With r²SCAN+rVV10, we obtain for Al1 Ge1 Ni2 (P4/mmm) (remark: doubtful: the cell and its end members may not have kept one structure) a ΔE_mix vs. Pm-3m NiAl and Pm-3m NiGe of -27.27 meV atom⁻¹.